{"compound": "MgPuF5", "space_group": "C2/c", "method": "r²SCAN+U", "field gradient Vzz (Mg) [×10²¹ V/m²]": -1.27, "field gradient's asymmetry (Mg)": 0.68, "quadrupole coupling size (Mg) [MHz]": 6.10, "highest NQR line (Mg) [MHz]": 1.70}